DFT results

crystal; space group; case; method; result
Co2LiP2; I4/mmm; same cell size and shape as MgCo2P2; GGA-PBEsol; density of states within about 0.2 eV of the Fermi energy 0.596 states/eV per atom
MgAuZn2; I-4m2; -; DFT-LDA; "density of states within about 0.2 eV of the Fermi energy 0.235 states/eV per atom; mean carrier speed at the Fermi energy 10.77 10⁵ m/s"